Formula	Symmetry	Case	Theory	Remark	A(⁹¹Zr) principal value (smallest in magnitude) [MHz]	Intermediate-magnitude principal value of the ⁹¹Zr hyperfine tensor [MHz]	⁹¹Zr principal hyperfine coupling constant of largest magnitude [MHz]
monoclinic ZrO2	P21/c	Ti on Zr's site next to interstitial F, charge -2, spin 1/2, about C1 symmetry, nucleus: Zr with 7 O at 2.03 to 2.33 Å, 3.74 Å from the atom with the most spin	HSE06	hardly checked against measurements for such a metal; the isotropic part is numerically unsure by about 3 MHz; the isotropic part lacks core polarization	-3.85	-4.14	-5.87
α-quartz SiO2	P3221	F on O's site next to Zr on Si's site, charge 0, spin 1/2, about C1 symmetry, nucleus: Zr with 3 O at 1.92 to 1.95 Å and 1 F at 2.24 Å, part of the defect and with the most spin	HSE06	hardly checked against measurements for such a metal; this charge is never the stable one; much of the isotropic part may be the PAW potential's error; the isotropic part is numerically unsure by about 3 MHz; the orbital term is left out, and may be large; the isotropic part lacks core polarization	-324	-332	-375
ordered Hf0.5Zr0.5O2	#7	Ta–Y defect pair (Ta_Hf–Y_Hf), polar orthorhombic phase, Hf and Zr in alternate (001) planes, charge +1, spin 1/2, about C1 symmetry, nucleus: Zr with 7 O at 2.04 to 2.26 Å, 3.13 Å from the atom with the most spin	HSE06	a lower, rearranged state exists; the isotropic part is numerically unsure by about 3 MHz; the isotropic part lacks core polarization	4.23	4.87	5.36